Computed values

With r²SCAN, we obtain for ordered Zn0.5Cd0.5P2 in Pc (+3% shear strain between [010] and [001]) a minimum optical phonon frequency ω_min at the Γ point (imaginary modes negative) of 67.58 1/cm, a relative permittivity εr (electronic contribution, averaged over directions) of 8.968 and a long-wavelength index of refraction (isotropic average) of 2.995.